r2SCAN meta-GGA run on Aurivillius-phase SBT in Cmc2_1, #36, La at the Bi position (LaBi) finished: nearest-neighbour distance dNN of La (neighbour: O), charge +4 = 2.35 Å, La dopant offset from the lattice site at q = +4 = 0.90 Å, nearest-neighbour distance dNN of La (neighbour: O), charge +2 = 2.40 Å, La dopant offset from the lattice site at q = +2 = 0.66 Å, nearest-neighbour distance dNN of La (neighbour: O), charge 0 = 2.42 Å, La dopant offset from the lattice site at q = 0 = 0.26 Å